First-principles data

Task: estimate the PET-OMAD-S (machine-learned potential) result for neutral $\mathrm{V_{C}}$ (next to 1 Hf, 2 Nb and 3 Ta) in HfTa$_{2}$NbC$_{4}$ (P2/m) (32-atom cell, μ$_{i}$ = μ$_{i}$(pure element)).
Answer: formation energy E$_{f}$ 0.59 eV

Q: What does revPBE+D3(BJ) give for neutral $\mathrm{V_{P}}$ (next to 2 Al and 2 Au) in InAuAl$_{2}$P$_{4}$ (Pmm2) (32-atom cell, μ$_{i}$ = μ$_{i}$(pure element)) (remark: doubtful: it includes the strain energy of another functional's geometry)?
A: The formation energy E$_{f}$ is 1.98 eV.

Task: estimate the DFT-PBEsol result for a neutral Ge vacancy in TiNiGe (Pnma) (24-atom cell, from the pure elements).
Answer: formation energy E$_{f}$ 3.62 eV

Q: What does DFT-r2SCAN give for neutral $\mathrm{V_{Nb}}$ in NbWB$_{4}$ (P-6m2) (48-atom cell, μ$_{i}$ = μ$_{i}$(pure element)) (remark: doubtful: it includes the strain energy of another functional's geometry)?
A: The formation energy E$_{f}$ is 4.51 eV.